Calculated properties

Within DFT (r2SCAN), SrLaGa$_{4}$ (P6/mmm) (remark: metallic, and in good metals electrons carry most of the heat) is found to have a Pugh's ratio B/G of 1.26, a longitudinal speed of sound of 4.61 km s⁻¹, a transverse acoustic velocity of 2.86 km s⁻¹, an average sound velocity of 3.16 km s⁻¹, a Debye temperature (Θ$_{D}$) of 322 K and a lower limit of lattice thermal conductivity of 0.68 W/m·K.

Within DFT (r2SCAN), Ba$_{13}$Sr$_{3}$ (Amm2) (remark: metallic, and in good metals electrons carry most of the heat) is found to have a Pugh's ratio B/G of 1.48, a longitudinal speed of sound of 2.31 km s⁻¹, a transverse acoustic velocity of 1.38 km s⁻¹, an average sound velocity of 1.53 km s⁻¹, a Debye temperature (Θ$_{D}$) of 113 K and a lower limit of lattice thermal conductivity of 0.17 W/m·K.